DFT results

compound  space group  functional  r2SCAN gap with the coupling [eV]
hexagonal NaRaSb  P6̄2m, hexagonal  r2SCAN + spin-orbit coupling  1.09
monoclinic Cs₃GeAsSe₅  P2₁/c, monoclinic  r2SCAN + spin-orbit coupling  2.16
elpasolite Cs₂NaBiF₆  Fm3̄m, cubic  r2SCAN + spin-orbit coupling  4.33
tetragonal CsCaIBr₂  I4/mcm, tetragonal  r2SCAN + spin-orbit coupling  4.79
orthorhombic CsK₂BSe₃  Pmmn, orthorhombic  r2SCAN + spin-orbit coupling  2.56
cubic perovskite caesium calcium chloride  -  r2SCAN + spin-orbit coupling  6.12
HfSnS4  P2/m  r2SCAN + spin-orbit coupling  0.33
Ba4Bi2S  C2/m  r2SCAN + spin-orbit coupling  0.24
monoclinic BaAg₂SiF₈  P2/m, monoclinic  r2SCAN + spin-orbit coupling  2.65
trigonal YBiMoO₆  P3̄1c, trigonal  r2SCAN + spin-orbit coupling  1.07
monoclinic Cs₅RbCl₆  C2/m, monoclinic  r2SCAN + spin-orbit coupling  5.51
triclinic C₂₄H₂₀Cd₂Cl₂N₁₂O₂  P1̄, triclinic  r2SCAN + spin-orbit coupling  1.98